AlAs:Si (F-43m, N_Si = 6.8×10²⁰ cm⁻³, 3.12% of As sites), periodically doped with neutral impurities, r2SCAN cell parameters from before doping, excluding SOC
functional: TASK on r2SCAN geometries
remark: not checked against measurements
dopant scattering potential for holes (rms matrix element times cell volume, between states 0.55 Å⁻¹ apart and 0.17 eV from the band edge): 110 eV Å³

ZnTe:As (F-43m, N_As = 5.6×10²⁰ cm⁻³, 3.12% of Te sites), periodic impurity array (q = 0), undoped r2SCAN+rVV10 latt. params., w/o SOC
functional: TASK on r2SCAN geometries
remark: not checked against measurements
dopant scattering potential for holes (rms matrix element times cell volume, between states 0.52 Å⁻¹ apart and 0.21 eV from the band edge): 57 eV Å³

AlSb:Si (F-43m, N_Si = 5.4×10²⁰ cm⁻³, 3.12% of Sb sites), periodic impurity array (q = 0), undoped r2SCAN+rVV10 latt. params., w/o SOC
functional: TASK on r2SCAN geometries
remark: not checked against measurements
dopant scattering potential for holes (rms matrix element times cell volume, between states 0.51 Å⁻¹ apart and 0.21 eV from the band edge): 34 eV Å³

GaAlAs2 (P-4m2) with Si on 6.25% of the As sites (1.4×10²¹ cm⁻³), ordered alloy, periodic array of neutral dopants, at the undoped r2SCAN lattice, no spin-orbit coupling
functional: HSE06 on r2SCAN geometries
remark: not checked against measurements
dopant scattering potential for holes (rms matrix element times cell volume, between states 0.78 Å⁻¹ apart and 0.23 eV from the band edge): 100 eV Å³

InAs:Ca (F-43m, N_Ca = 5.6×10²⁰ cm⁻³, 3.12% of In sites), periodic impurity array (q = 0), undoped r2SCAN+rVV10 latt. params., w/o SOC
functional: LAK on r2SCAN geometries
remark: not checked against measurements
dopant scattering potential for holes (rms matrix element times cell volume, between states 0.52 Å⁻¹ apart and 0.24 eV from the band edge): 41 eV Å³

SiGe (F-43m) with Be on 3.12% of the Ge sites (7.3×10²⁰ cm⁻³), ordered alloy, periodic array of neutral dopants, at the undoped r2SCAN lattice, no spin-orbit coupling
functional: LAK on r2SCAN geometries
remark: not checked against measurements
dopant scattering potential for holes (rms matrix element times cell volume, between states 0.57 Å⁻¹ apart and 0.34 eV from the band edge): 87 eV Å³